Task: estimate the r²SCAN result for Sn2Ge2TeSe3 [Cm] (remark: doubtful: the cell and its end members may not have kept one structure).
Answer: energy of mixing ΔE_mix (reference states: SnGeTe2 and SnGeSe2, both in space group Cm) 3.406 meV per atom